Simulation summary

1. Fm-3m KCl(100) on P21/c LaVO4(001): r2SCAN+rVV10 with HSE06 band edges band offset VBM(KCl) − VBM(LaVO₄) 0.350 eV, band offset CBM(KCl) − CBM(LaVO₄) 1.83 eV
2. CaZrO₃(010) on a FeP₂(101) substrate: r2SCAN+rVV10 with HSE06 band edges band offset VBM(CaZrO₃) − VBM(FeP₂) -2.58 eV, band offset CBM(CaZrO₃) − CBM(FeP₂) 1.44 eV
3. AlGaAs₂(100) [zincblende (110)] on a RbLaO₂(10-14) substrate, lattice match 2: r2SCAN+rVV10 with HSE06 band edges band offset VBM(AlGaAs₂) − VBM(RbLaO₂) 1.29 eV, band offset CBM(AlGaAs₂) − CBM(RbLaO₂) -1.71 eV
4. CdTe(110) on a MgAs₄(100) substrate: r2SCAN+rVV10 with HSE06 band edges band offset VBM(CdTe) − VBM(MgAs₄) -0.251 eV, band offset CBM(CdTe) − CBM(MgAs₄) -0.363 eV